Relaxed structures from a DFT study of these cases:
- trimethylgallium adsorbed on a full inhibitor layer of butanethiol (bound by BuSH → C4H9S* + ½ H2; 5.6 per nm²) on bare TiN(100)
- the reaction [C4H9S]* + GaMe3 → Me* + [C4H9S]GaMe2 (GaMe3 = trimethylgallium) at a full inhibitor layer of butanethiol (bound by BuSH → C4H9S* + ½ H2; 5.6 per nm²) on bare TiN(100)
- the reaction GaMe3 → GaMe2* + Me* (GaMe3 = trimethylgallium) at a full inhibitor layer of butanethiol (bound by BuSH → C4H9S* + ½ H2; 5.6 per nm²) on bare TiN(100)
- trimethylgallium adsorbed on a full inhibitor layer of butanethiol (bound by BuSH → C4H9S* + ½ H2; 5.6 per nm²), less one molecule per cell, on bare TiN(100)
- the reaction GaMe3 → GaMe2* + Me* (GaMe3 = trimethylgallium) at a full inhibitor layer of butanethiol (bound by BuSH → C4H9S* + ½ H2; 5.6 per nm²), less one molecule per cell, on bare TiN(100)
- the reaction [C4H9S]* + GaMe3 → Me* + [C4H9S]GaMe2 (GaMe3 = trimethylgallium) at a full inhibitor layer of butanethiol (bound by BuSH → C4H9S* + ½ H2; 5.6 per nm²), less one molecule per cell, on bare TiN(100)

They can include metastable forms and reference structures, such as a clean host or a free molecule. Learned potentials proposed many of the starting structures, and made any amorphous part.

A slab (C43GaH99N80S10Ti80), relaxed in r2SCAN+rVV10 with the first 80 atoms held:
313
Lattice="13.3585 0 0 0 13.3585 0 0 0 30" pbc="T T F"
N 0 0 6
N 6.679 0 6
Ti 4.676 0.668 6
Ti 11.355 0.668 6
N 2.672 1.336 6
N 9.351 1.336 6
Ti 0.668 2.004 6
Ti 7.347 2.004 6
N 5.343 2.672 6
N 12.023 2.672 6
Ti 3.34 3.34 6
Ti 10.019 3.34 6
N 1.336 4.008 6
N 8.015 4.008 6
Ti 6.011 4.676 6
Ti 12.691 4.676 6
N 4.008 5.343 6
N 10.687 5.343 6
Ti 2.004 6.011 6
Ti 8.683 6.011 6
N 0 6.679 6
N 6.679 6.679 6
Ti 4.676 7.347 6
Ti 11.355 7.347 6
N 2.672 8.015 6
N 9.351 8.015 6
Ti 0.668 8.683 6
Ti 7.347 8.683 6
N 5.343 9.351 6
N 12.023 9.351 6
Ti 3.34 10.019 6
Ti 10.019 10.019 6
N 1.336 10.687 6
N 8.015 10.687 6
Ti 6.011 11.355 6
Ti 12.691 11.355 6
N 4.008 12.023 6
N 10.687 12.023 6
Ti 2.004 12.691 6
Ti 8.683 12.691 6
Ti 0 0 8.112
Ti 6.679 0 8.112
N 4.676 0.668 8.112
N 11.355 0.668 8.112
Ti 2.672 1.336 8.112
Ti 9.351 1.336 8.112
N 0.668 2.004 8.112
N 7.347 2.004 8.112
Ti 5.343 2.672 8.112
Ti 12.023 2.672 8.112
N 3.34 3.34 8.112
N 10.019 3.34 8.112
Ti 1.336 4.008 8.112
Ti 8.015 4.008 8.112
N 6.011 4.676 8.112
N 12.691 4.676 8.112
Ti 4.008 5.343 8.112
Ti 10.687 5.343 8.112
N 2.004 6.011 8.112
N 8.683 6.011 8.112
Ti 0 6.679 8.112
Ti 6.679 6.679 8.112
N 4.676 7.347 8.112
N 11.355 7.347 8.112
Ti 2.672 8.015 8.112
Ti 9.351 8.015 8.112
N 0.668 8.683 8.112
N 7.347 8.683 8.112
Ti 5.343 9.351 8.112
Ti 12.023 9.351 8.112
N 3.34 10.019 8.112
N 10.019 10.019 8.112
Ti 1.336 10.687 8.112
Ti 8.015 10.687 8.112
N 6.011 11.355 8.112
N 12.691 11.355 8.112
Ti 4.008 12.023 8.112
Ti 10.687 12.023 8.112
N 2.004 12.691 8.112
N 8.683 12.691 8.112
Ti 4.677 0.652 10.227
Ti 11.374 0.68 10.233
Ti 0.661 1.985 10.229
Ti 7.361 1.993 10.226
Ti 3.338 3.331 10.212
Ti 5.997 4.669 10.228
N 10.681 5.338 10.245
Ti 1.983 6.019 10.228
Ti 8.69 6.008 10.228
Ti 11.343 7.344 10.225
Ti 4.674 7.354 10.213
Ti 0.67 8.688 10.22
Ti 7.33 8.679 10.225
Ti 3.325 10.011 10.235
Ti 10.037 10.027 10.224
Ti 6.034 11.372 10.223
Ti 12.684 11.352 10.234
Ti 2.026 12.708 10.22
Ti 8.683 12.679 10.236
N 6.684 0.002 10.256
N 2.678 1.339 10.259
N 9.361 1.327 10.287
N 5.346 2.662 10.264
N 12.025 2.672 10.26
Ti 10.023 3.33 10.257
N 1.328 4.005 10.253
N 8.011 4.005 10.264
Ti 12.665 4.66 10.253
N 3.994 5.349 10.258
N 6.676 6.671 10.256
N 13.342 6.677 10.273
N 2.668 8.008 10.262
N 9.339 8.022 10.257
N 12.026 9.345 10.269
N 5.336 9.362 10.261
N 1.333 10.697 10.27
N 8.023 10.675 10.268
N 4.017 12.009 10.271
N 10.69 12.028 10.263
N 0.008 13.346 10.284
N 4.72 7.379 12.241
N 2.084 12.727 12.232
N 4.665 0.639 12.301
N 11.408 0.684 12.27
N 0.691 1.984 12.287
N 7.376 2.026 12.276
Ti 5.329 2.643 12.3
N 10.001 3.321 12.345
N 3.354 3.374 12.258
Ti 1.334 3.997 12.262
N 5.942 4.655 12.286
Ti 10.675 5.34 12.323
N 1.922 5.984 12.28
N 8.686 6.032 12.283
Ti 6.683 6.652 12.323
N 11.295 7.338 12.273
N 0.714 8.705 12.256
N 7.269 8.652 12.271
N 3.267 9.984 12.288
N 10.077 10.042 12.275
N 12.641 11.321 12.296
N 6.08 11.382 12.253
N 8.64 12.655 12.28
Ti 9.368 1.304 12.354
Ti 7.967 4.019 12.354
N 12.691 4.677 12.392
Ti 3.992 5.369 12.352
Ti 13.332 6.705 12.366
Ti 2.673 7.985 12.37
Ti 9.328 8.035 12.351
Ti 12.038 9.326 12.388
Ti 5.33 9.362 12.365
Ti 1.338 10.702 12.382
Ti 8.034 10.655 12.365
Ti 4.04 12.004 12.369
Ti 10.696 12.012 12.424
Ti 0.032 13.341 12.4
Ti 6.694 0.013 12.462
Ti 2.689 1.352 12.461
Ti 12.054 2.669 12.516
H 10.299 4.478 14.232
H 10.025 6.315 14.374
S 3.6 6.774 14.48
S 8.913 9.28 14.52
S 4.962 10.716 14.487
S 1.092 12.141 14.488
S 13.03 8.24 14.585
S 10.486 13.08 14.584
S 6.766 0.992 14.673
S 2.976 2.342 14.683
S 7.365 5.195 14.66
C 10.464 5.408 14.787
S 12.154 2.42 14.854
H 11.508 5.545 15.019
H 5.086 4.519 15.064
H 13.141 4.614 15.146
H 6.685 8.535 15.094
H 1.416 6.098 15.242
H 2.784 9.954 15.212
H 12.398 11.35 15.468
C 7.644 8.581 15.623
H 8.541 12.056 15.565
C 13.099 3.7 15.744
C 5.991 4.557 15.674
C 2.411 6.123 15.697
C 3.771 10.034 15.679
H 0.764 3.339 15.827
H 10.956 7.769 15.764
C 0.057 11.504 15.836
H 4.947 13.294 15.812
H 9.477 2.378 15.894
H 6.244 3.532 15.95
H 2.707 5.095 15.925
H 7.937 7.557 15.854
H 4.105 9.02 15.904
C 9.57 12.219 15.896
C 12.011 7.782 16.041
H 10.023 11.232 16.023
C 5.995 0.108 16.067
H 1.356 1.235 16.054
H 0.47 10.526 16.086
H 2.941 0.501 16.244
C 2.417 1.457 16.179
H 6.46 12.482 16.16
Ga 9.212 4.917 16.28
H 12.299 6.767 16.322
H 5.396 6.412 16.562
H 7.209 10.42 16.647
H 7.96 2.751 16.71
C 9.015 3.008 16.654
H 2.047 7.996 16.658
H 3.282 11.859 16.699
H 12.949 0.021 16.777
C 5.829 5.462 16.888
C 2.411 7.004 16.94
C 7.526 9.402 16.899
C 3.726 10.887 16.939
H 9.106 0.614 17.028
H 11.578 4.548 17.013
H 11.827 9.696 16.981
C 0.086 12.437 17.04
C 12.503 3.976 17.121
H 5.654 1.88 17.218
C 12.224 8.71 17.227
C 9.622 13.025 17.182
H 2.134 3.266 17.293
H 6.82 5.7 17.274
H 3.442 7.134 17.285
H 4.749 11.085 17.274
H 1.127 12.68 17.274
C 6.122 0.901 17.357
C 2.665 2.314 17.411
H 13.297 8.835 17.412
H 8.518 9.49 17.358
H 10.661 13.285 17.409
H 11.52 2.101 17.484
H 3.724 2.572 17.465
H 5.552 8.766 17.472
H 7.174 1.092 17.575
H 9.462 2.775 17.623
H 13.199 4.626 17.656
H 3.978 4.742 17.739
H 0.522 6.416 17.743
H 1.93 10.014 17.727
H 8.781 6.991 17.9
C 6.558 8.791 17.905
C 12.227 2.761 17.991
C 5.021 4.87 18.035
C 9.082 5.947 17.965
H 11.767 11.541 18.036
H 13.149 2.19 18.108
C 1.563 6.447 18.074
H 6.833 7.75 18.082
C 2.949 10.228 18.07
H 7.968 12.036 18.123
H 5.404 3.869 18.262
H 1.857 5.41 18.27
H 10.475 8.058 18.26
H 3.401 9.258 18.295
C 12.798 11.818 18.272
H 4.46 13.274 18.29
H 10.058 5.908 18.45
C 9.003 12.291 18.364
C 5.482 0.201 18.548
C 11.537 8.171 18.477
H 13.312 10.883 18.509
H 9.515 11.334 18.522
H 1.263 1.182 18.59
H 8.381 5.421 18.619
C 2.225 1.676 18.726
H 11.911 7.159 18.677
H 6.012 12.622 18.745
H 2.923 0.888 19.012
H 4.774 6.752 19.091
H 6.234 10.572 19.109
H 2.443 12.041 19.145
H 1.312 8.273 19.219
C 6.536 9.53 19.235
H 12.317 0.31 19.297
H 10.74 3.71 19.252
C 5.103 5.73 19.291
C 2.894 11.065 19.338
C 11.684 3.168 19.355
C 1.643 7.245 19.368
H 8.597 0.743 19.48
C 12.806 12.714 19.501
H 4.95 1.998 19.636
H 1.351 3.444 19.618
H 11.214 9.994 19.62
C 9.046 13.119 19.641
H 6.131 5.787 19.659
C 11.686 9.017 19.736
H 7.528 9.529 19.696
H 3.895 11.237 19.741
C 5.484 1.06 19.804
C 2.116 2.699 19.849
H 2.663 7.278 19.755
H 0.465 12.927 19.835
H 12.382 3.826 19.881
H 5.84 9.066 19.938
H 11.499 2.303 19.995
H 3.059 3.232 19.992
H 12.733 9.184 19.998
H 10.075 13.283 19.967
H 6.502 1.312 20.108
H 4.48 5.329 20.094
H 1.008 6.802 20.139
H 2.301 10.574 20.113
H 12.282 12.239 20.334
H 8.509 12.632 20.458
H 5.002 0.55 20.641
H 11.21 8.518 20.583
H 1.849 2.23 20.798

A slab (C37H84N80S9Ti80), relaxed in r2SCAN+rVV10 with the first 80 atoms held:
290
Lattice="13.3585 0 0 0 13.3585 0 0 0 30" pbc="T T F"
N 0 0 6
N 6.679 0 6
Ti 4.676 0.668 6
Ti 11.355 0.668 6
N 2.672 1.336 6
N 9.351 1.336 6
Ti 0.668 2.004 6
Ti 7.347 2.004 6
N 5.343 2.672 6
N 12.023 2.672 6
Ti 3.34 3.34 6
Ti 10.019 3.34 6
N 1.336 4.008 6
N 8.015 4.008 6
Ti 6.011 4.676 6
Ti 12.691 4.676 6
N 4.008 5.343 6
N 10.687 5.343 6
Ti 2.004 6.011 6
Ti 8.683 6.011 6
N 0 6.679 6
N 6.679 6.679 6
Ti 4.676 7.347 6
Ti 11.355 7.347 6
N 2.672 8.015 6
N 9.351 8.015 6
Ti 0.668 8.683 6
Ti 7.347 8.683 6
N 5.343 9.351 6
N 12.023 9.351 6
Ti 3.34 10.019 6
Ti 10.019 10.019 6
N 1.336 10.687 6
N 8.015 10.687 6
Ti 6.011 11.355 6
Ti 12.691 11.355 6
N 4.008 12.023 6
N 10.687 12.023 6
Ti 2.004 12.691 6
Ti 8.683 12.691 6
Ti 0 0 8.112
Ti 6.679 0 8.112
N 4.676 0.668 8.112
N 11.355 0.668 8.112
Ti 2.672 1.336 8.112
Ti 9.351 1.336 8.112
N 0.668 2.004 8.112
N 7.347 2.004 8.112
Ti 5.343 2.672 8.112
Ti 12.023 2.672 8.112
N 3.34 3.34 8.112
N 10.019 3.34 8.112
Ti 1.336 4.008 8.112
Ti 8.015 4.008 8.112
N 6.011 4.676 8.112
N 12.691 4.676 8.112
Ti 4.008 5.343 8.112
Ti 10.687 5.343 8.112
N 2.004 6.011 8.112
N 8.683 6.011 8.112
Ti 0 6.679 8.112
Ti 6.679 6.679 8.112
N 4.676 7.347 8.112
N 11.355 7.347 8.112
Ti 2.672 8.015 8.112
Ti 9.351 8.015 8.112
N 0.668 8.683 8.112
N 7.347 8.683 8.112
Ti 5.343 9.351 8.112
Ti 12.023 9.351 8.112
N 3.34 10.019 8.112
N 10.019 10.019 8.112
Ti 1.336 10.687 8.112
Ti 8.015 10.687 8.112
N 6.011 11.355 8.112
N 12.691 11.355 8.112
Ti 4.008 12.023 8.112
Ti 10.687 12.023 8.112
N 2.004 12.691 8.112
N 8.683 12.691 8.112
Ti 4.672 0.678 10.238
Ti 11.381 0.678 10.23
Ti 0.664 1.996 10.233
Ti 7.365 1.996 10.21
Ti 3.352 3.34 10.226
Ti 10.049 3.332 10.23
N 8.02 4.012 10.248
Ti 5.99 4.659 10.245
Ti 8.713 6.025 10.205
N 6.672 6.678 10.23
Ti 11.339 7.326 10.238
Ti 4.65 7.363 10.2
N 9.339 8.026 10.25
Ti 0.672 8.681 10.233
Ti 7.326 8.703 10.207
Ti 3.319 10.013 10.234
Ti 10.037 10.016 10.223
Ti 12.683 11.346 10.234
Ti 6.016 11.373 10.215
Ti 2.026 12.705 10.225
Ti 8.682 12.678 10.231
N 6.68 0.009 10.261
N 2.677 1.344 10.266
N 9.368 1.322 10.274
N 5.355 2.667 10.283
N 12.034 2.672 10.253
N 1.331 4.003 10.28
Ti 12.662 4.669 10.256
N 10.678 5.334 10.267
N 3.998 5.35 10.271
Ti 1.985 6.002 10.254
N 13.343 6.674 10.285
N 2.661 8.005 10.269
N 12.025 9.335 10.274
N 5.328 9.369 10.254
N 1.33 10.695 10.27
N 8.02 10.682 10.263
N 4.013 12.019 10.27
N 10.687 12.026 10.263
N 0.012 13.344 10.276
N 7.428 2.033 12.216
Ti 6.662 6.686 12.207
N 4.716 7.39 12.229
N 7.259 8.671 12.24
N 6.072 11.389 12.244
N 4.638 0.647 12.309
N 11.42 0.675 12.266
N 0.674 1.972 12.263
N 10.019 3.29 12.269
N 3.391 3.377 12.266
Ti 1.355 3.981 12.332
Ti 8.025 4.022 12.259
N 1.93 5.979 12.314
N 8.63 6.065 12.264
N 11.259 7.307 12.302
N 0.725 8.71 12.256
N 3.273 9.992 12.298
N 10.069 10.041 12.289
Ti 8.018 10.652 12.345
N 12.628 11.316 12.293
N 2.077 12.726 12.257
N 8.614 12.655 12.27
Ti 6.693 0.031 12.379
Ti 9.388 1.292 12.368
Ti 2.691 1.358 12.433
Ti 5.373 2.662 12.395
N 6.022 4.685 12.42
N 12.669 4.678 12.424
Ti 4.014 5.363 12.386
Ti 13.316 6.677 12.393
Ti 2.681 7.978 12.38
Ti 9.332 8.038 12.35
Ti 12.038 9.331 12.375
Ti 5.316 9.392 12.36
Ti 1.338 10.705 12.382
Ti 4.034 12.012 12.374
Ti 10.682 12.014 12.388
Ti 0.032 13.334 12.384
Ti 12.049 2.677 12.491
Ti 10.595 5.321 12.488
H 8.599 4.565 14.429
S 6.51 1.429 14.499
C 9.657 4.909 14.458
S 3.66 6.766 14.523
S 12.982 8.129 14.519
S 8.856 9.18 14.523
S 4.974 10.798 14.508
S 0.963 12.1 14.509
S 10.251 13.221 14.519
S 2.633 2.555 14.644
S 12.085 2.437 14.821
H 6.674 8.185 14.832
H 10.185 4.111 14.978
H 12.403 4.806 15.052
H 9.611 5.807 15.081
H 8.082 12.342 15.146
H 1.499 5.95 15.204
H 10.805 7.384 15.175
H 2.812 9.991 15.21
H 12.164 11.282 15.222
C 7.584 8.261 15.444
H 4.485 0.613 15.504
H 7.961 7.246 15.61
C 9.059 12.432 15.638
C 12.561 3.953 15.714
C 2.457 6.099 15.715
C 11.754 7.498 15.7
C 3.775 10.148 15.708
C 13.131 11.434 15.712
H 9.418 11.418 15.825
C 5.513 0.747 15.852
H 0.858 1.498 15.886
H 0.276 3.884 15.883
H 2.824 5.118 16.024
H 12.09 6.511 16.016
H 4.142 9.168 16.02
H 0.146 10.451 16.008
C 1.901 1.732 16.106
H 5.913 13.114 16.075
H 2.42 0.779 16.243
H 1.928 8.002 16.555
H 11.135 9.346 16.593
H 6.757 9.883 16.574
H 3.202 12.03 16.575
H 12.53 13.296 16.601
H 8.468 0.811 16.764
H 5.082 2.602 16.84
C 7.261 8.93 16.771
H 10.967 4.832 16.881
C 2.292 7.032 16.906
C 11.575 8.396 16.911
C 3.625 11.074 16.905
C 12.998 12.356 16.916
C 8.952 13.203 16.945
H 10.489 2.435 17.001
C 11.794 4.136 17.039
C 5.576 1.652 17.074
H 5.486 7.769 17.133
H 1.487 3.539 17.199
H 9.96 0.07 17.312
H 6.621 1.899 17.294
H 12.553 8.628 17.346
H 8.194 9.173 17.29
H 4.616 11.298 17.319
H 0.639 12.607 17.287
C 2.012 2.594 17.359
H 3.273 7.206 17.365
H 3.056 2.864 17.542
H 0.35 6.343 17.496
H 9.737 7.451 17.51
H 1.745 10.284 17.585
C 11.217 2.881 17.683
C 6.399 8.052 17.67
H 11.191 11.467 17.679
H 7.182 12.199 17.655
H 12.003 2.131 17.812
H 12.469 4.62 17.755
H 6.93 7.115 17.875
C 1.336 6.474 17.953
C 10.692 7.74 17.968
C 2.747 10.463 17.991
C 12.194 11.717 18.044
C 8.198 12.412 18.008
H 3.913 0.71 18.056
H 8.678 11.433 18.129
C 4.937 1.007 18.299
H 0.465 1.459 18.324
H 1.672 5.476 18.254
H 11.161 6.808 18.301
H 3.144 9.479 18.259
H 12.659 10.764 18.32
H 5.467 0.078 18.534
C 1.42 1.916 18.592
H 5.516 9.682 18.796
H 2.068 1.092 18.907
H 9.76 3.929 18.897
H 0.857 8.357 18.929
H 9.966 9.579 18.868
H 11.611 0.197 19.044
C 10.557 3.189 19.019
C 6.05 8.746 18.98
H 2.231 12.308 19.005
C 1.212 7.356 19.189
C 10.441 8.642 19.169
C 2.652 11.329 19.238
H 7.725 0.767 19.25
H 4.426 2.859 19.307
C 12.09 12.602 19.278
C 8.152 13.125 19.351
C 4.942 1.919 19.517
H 10.113 2.295 19.461
H 0.507 3.665 19.486
H 6.955 8.99 19.543
H 5.419 8.121 19.616
H 11.276 3.594 19.737
H 2.179 7.472 19.687
H 11.379 8.898 19.667
H 3.641 11.493 19.678
H 13.081 12.823 19.685
H 5.963 2.17 19.816
C 1.213 2.876 19.756
H 9.157 13.236 19.765
H 0.513 6.931 19.912
H 9.793 8.159 19.904
H 2.15 3.356 20.048
H 2.019 10.867 19.999
H 11.506 12.119 20.065
H 7.549 12.576 20.078
H 4.45 1.452 20.373
H 0.815 2.36 20.632

A molecule (C6GaH15S), relaxed in r2SCAN+rVV10:
23
C6GaH15S
C -1.24 1.613 2.44
C -0.835 0.623 1.357
C -2.033 0.076 0.593
C -1.681 -0.928 -0.496
S -0.828 -0.18 -1.937
H -1.766 2.468 2.009
H -1.908 1.148 3.168
H -0.372 1.995 2.98
H -0.282 -0.211 1.802
H -0.153 1.11 0.652
H -2.71 -0.419 1.301
H -2.596 0.904 0.151
H -2.587 -1.379 -0.901
H -1.066 -1.735 -0.093
Ga 1.311 -0.473 -1.566
C 2.478 0.359 -2.89
H 3.115 1.106 -2.411
H 1.909 0.844 -3.681
H 3.136 -0.389 -3.337
C 1.926 -1.493 -0.018
H 2.182 -0.801 0.788
H 1.175 -2.184 0.363
H 2.826 -2.054 -0.271

A slab (C39GaH90N80S9Ti80), relaxed in r2SCAN+rVV10 with the first 80 atoms held:
299
Lattice="13.3585 0 0 0 13.3585 0 0 0 30" pbc="T T F"
N 0 0 6
N 6.679 0 6
Ti 4.676 0.668 6
Ti 11.355 0.668 6
N 2.672 1.336 6
N 9.351 1.336 6
Ti 0.668 2.004 6
Ti 7.347 2.004 6
N 5.343 2.672 6
N 12.023 2.672 6
Ti 3.34 3.34 6
Ti 10.019 3.34 6
N 1.336 4.008 6
N 8.015 4.008 6
Ti 6.011 4.676 6
Ti 12.691 4.676 6
N 4.008 5.343 6
N 10.687 5.343 6
Ti 2.004 6.011 6
Ti 8.683 6.011 6
N 0 6.679 6
N 6.679 6.679 6
Ti 4.676 7.347 6
Ti 11.355 7.347 6
N 2.672 8.015 6
N 9.351 8.015 6
Ti 0.668 8.683 6
Ti 7.347 8.683 6
N 5.343 9.351 6
N 12.023 9.351 6
Ti 3.34 10.019 6
Ti 10.019 10.019 6
N 1.336 10.687 6
N 8.015 10.687 6
Ti 6.011 11.355 6
Ti 12.691 11.355 6
N 4.008 12.023 6
N 10.687 12.023 6
Ti 2.004 12.691 6
Ti 8.683 12.691 6
Ti 0 0 8.112
Ti 6.679 0 8.112
N 4.676 0.668 8.112
N 11.355 0.668 8.112
Ti 2.672 1.336 8.112
Ti 9.351 1.336 8.112
N 0.668 2.004 8.112
N 7.347 2.004 8.112
Ti 5.343 2.672 8.112
Ti 12.023 2.672 8.112
N 3.34 3.34 8.112
N 10.019 3.34 8.112
Ti 1.336 4.008 8.112
Ti 8.015 4.008 8.112
N 6.011 4.676 8.112
N 12.691 4.676 8.112
Ti 4.008 5.343 8.112
Ti 10.687 5.343 8.112
N 2.004 6.011 8.112
N 8.683 6.011 8.112
Ti 0 6.679 8.112
Ti 6.679 6.679 8.112
N 4.676 7.347 8.112
N 11.355 7.347 8.112
Ti 2.672 8.015 8.112
Ti 9.351 8.015 8.112
N 0.668 8.683 8.112
N 7.347 8.683 8.112
Ti 5.343 9.351 8.112
Ti 12.023 9.351 8.112
N 3.34 10.019 8.112
N 10.019 10.019 8.112
Ti 1.336 10.687 8.112
Ti 8.015 10.687 8.112
N 6.011 11.355 8.112
N 12.691 11.355 8.112
Ti 4.008 12.023 8.112
Ti 10.687 12.023 8.112
N 2.004 12.691 8.112
N 8.683 12.691 8.112
Ti 4.695 0.655 10.211
Ti 11.374 0.672 10.218
N 2.678 1.336 10.232
Ti 0.652 1.997 10.208
Ti 7.363 2.023 10.241
Ti 10.024 3.321 10.246
Ti 5.996 4.662 10.243
Ti 12.7 4.685 10.222
N 10.681 5.347 10.239
Ti 1.981 6.004 10.239
Ti 8.664 6.025 10.21
Ti 4.681 7.335 10.239
Ti 11.338 7.373 10.22
Ti 0.678 8.688 10.223
Ti 7.329 8.678 10.235
Ti 3.331 10 10.23
Ti 10.024 10.034 10.22
Ti 12.677 11.345 10.23
Ti 6.027 11.357 10.221
Ti 2.018 12.666 10.201
Ti 8.675 12.7 10.244
N 6.686 0.012 10.268
N 9.362 1.332 10.279
N 5.342 2.667 10.272
N 12.026 2.68 10.261
Ti 3.338 3.361 10.254
N 1.329 4.001 10.274
N 8.016 4.015 10.278
N 3.993 5.346 10.281
N 6.671 6.669 10.274
N 13.344 6.692 10.265
N 2.673 7.998 10.273
N 9.337 8.032 10.262
N 5.335 9.352 10.269
N 12.025 9.351 10.264
N 1.331 10.685 10.263
N 8.02 10.684 10.269
N 4.019 12.004 10.256
N 10.683 12.036 10.268
N 0.012 13.342 10.261
N 4.623 0.619 12.243
N 11.446 0.694 12.248
Ti 2.692 1.334 12.211
N 0.713 1.936 12.241
Ti 10.678 5.348 12.222
N 8.725 6.056 12.24
N 2.079 12.698 12.221
N 7.42 2.039 12.298
N 5.939 4.641 12.308
N 12.651 4.743 12.289
N 1.907 5.981 12.295
N 11.276 7.341 12.277
N 4.724 7.371 12.275
N 0.718 8.709 12.263
N 7.276 8.652 12.293
N 3.273 9.979 12.291
N 10.075 10.059 12.254
N 12.63 11.329 12.297
N 6.072 11.385 12.254
N 8.619 12.667 12.296
Ti 6.667 0.04 12.367
Ti 9.391 1.336 12.389
Ti 5.345 2.667 12.385
Ti 12.065 2.666 12.375
N 3.325 3.327 12.444
N 10.036 3.347 12.422
Ti 1.276 4 12.367
Ti 8.024 4.024 12.393
Ti 3.971 5.333 12.4
Ti 6.692 6.646 12.38
Ti 13.324 6.723 12.367
Ti 2.684 7.981 12.372
Ti 9.328 8.059 12.368
Ti 12.031 9.339 12.376
Ti 5.336 9.366 12.378
Ti 1.332 10.706 12.37
Ti 8.025 10.682 12.374
Ti 4.031 11.979 12.355
Ti 10.683 12.054 12.378
Ti 0.035 13.318 12.365
S 10.276 0.118 14.497
S 6.047 1.473 14.527
S 13.326 3 14.536
S 7.676 5.412 14.543
S 3.582 6.693 14.535
S 12.913 8.165 14.544
S 8.921 9.491 14.509
S 4.928 10.786 14.509
S 0.976 12.168 14.488
H 3.891 0.41 14.717
H 12.04 4.982 14.937
H 1.367 5.933 15.127
H 8.058 12.716 15.086
H 5.53 4.566 15.23
H 10.704 7.433 15.23
H 6.743 8.683 15.175
H 2.753 9.947 15.155
H 12.149 11.433 15.196
H 10.411 3.191 15.253
C 4.573 0.906 15.422
H 3.494 2.773 15.452
C 12.318 4.119 15.554
C 8.985 12.912 15.638
C 6.482 4.736 15.743
C 2.316 6.028 15.667
C 11.66 7.597 15.741
C 7.697 8.843 15.689
C 3.704 10.111 15.675
C 13.105 11.605 15.701
H 2.63 5.024 15.969
H 8.059 7.863 16.01
H 4.073 9.132 15.988
H 4.899 0.128 16.116
C 11.08 3.408 16.091
H 6.859 3.761 16.06
H 12 6.636 16.127
H 0.092 10.641 16.082
H 9.315 11.959 16.059
C 3.85 2.018 16.167
H 1.99 0.949 16.282
H 8.415 1.524 16.256
H 12.626 0.22 16.395
H 12.953 4.488 16.364
H 11.38 2.434 16.494
H 1.815 7.921 16.53
H 11.073 9.511 16.531
H 7.097 10.726 16.529
H 3.034 11.958 16.532
H 5.924 6.631 16.584
C 8.758 0.594 16.722
H 4.55 2.526 16.838
H 10.11 5.203 16.804
C 12.958 12.624 16.819
C 6.293 5.661 16.934
C 2.165 6.943 16.875
C 11.499 8.572 16.898
C 7.527 9.781 16.875
C 3.517 11.036 16.869
C 2.674 1.463 16.965
H 1.423 3.228 17.048
H 9.711 0.822 17.213
C 10.329 4.192 17.166
H 9.355 3.713 17.318
H 3.151 7.103 17.327
H 12.49 8.809 17.303
H 8.512 10.017 17.293
H 4.5 11.319 17.265
H 0.582 12.807 17.269
H 6.821 13.2 17.269
H 7.265 5.842 17.411
H 4.343 4.943 17.485
H 0.217 6.276 17.485
H 11.009 11.974 17.459
H 9.633 7.769 17.617
H 5.661 8.953 17.554
H 1.714 10.11 17.585
H 3.049 0.702 17.66
C 1.913 2.531 17.732
C 7.749 0.145 17.769
C 1.209 6.4 17.931
C 11.992 12.17 17.904
C 5.321 5.086 17.96
C 10.63 7.997 18.013
C 6.65 9.182 17.969
C 2.694 10.399 17.981
H 1.535 5.4 18.24
H 7.023 2.115 18.288
H 5.66 4.088 18.262
H 11.054 7.042 18.339
H 7.073 8.223 18.286
H 3.176 9.468 18.3
H 12.334 11.214 18.318
H 8.127 12.609 18.278
H 1.124 2.091 18.355
H 2.585 3.115 18.37
H 12.037 4.745 18.412
C 11.068 4.248 18.499
H 11.524 0.8 18.627
C 7.458 1.241 18.783
H 11.252 3.239 18.879
H 4.826 6.967 18.928
H 0.745 8.297 18.877
H 10.106 9.904 18.917
H 6.084 11.066 18.892
H 1.987 12.234 18.896
C 11.865 13.196 19.02
C 5.17 5.965 19.195
C 1.103 7.302 19.153
C 10.513 8.932 19.21
C 6.504 10.098 19.177
C 2.512 11.319 19.181
H 8.376 1.567 19.281
H 10.492 4.787 19.254
H 12.83 0.004 19.504
H 6.756 0.914 19.552
H 4.234 1.361 19.637
H 2.077 7.426 19.634
H 7.474 10.287 19.643
H 3.477 11.61 19.604
H 6.124 6.075 19.717
H 11.492 9.11 19.661
H 11.157 12.879 19.789
H 4.45 5.542 19.9
H 0.417 6.889 19.895
H 5.85 9.659 19.934
H 9.861 8.515 19.98
H 1.932 10.837 19.972
H 4.718 2.96 20.22
H 0.604 4.186 20.376
C 4.176 2.05 20.484
H 2.172 4.952 20.672
Ga 2.298 2.372 20.956
C 1.498 4.162 21.005
H 1.437 13.292 21.049
H 4.697 1.569 21.316
C 1.226 0.856 21.591
H 0.154 1.052 21.559
H 1.173 4.397 22.022
H 1.495 0.675 22.638
